At the HSE06 on r2SCAN geometries level, a Ga atom (bonded to 4 O; 2.91 Å from the defect) at interstitial H (charge -1; as a hydroxyl; nearest metals Ga at 2.3 Å, Zn at 2.5 Å, Ga at 2.7 Å, Zn at 2.8 Å and Ga at 2.9 Å) in amorphous gallium-zinc oxide (2:1 Ga:Zn) (remark: such values missed their lab check; a learned potential made the glass; metals trap two of the electrons) shows a quadrupole coupling C_Q of ⁷¹Ga of -10.9 MHz.